DFT results

We ran GGA-PBEsol on Y2Al3 [Cmcm] and found that its V/N is 21.7 Å³ per atom. When Hf$_{2}$N (dihafnium nitride) [Pnnm] is calculated with r²SCAN, the V/N is 15.3 Å³ per atom.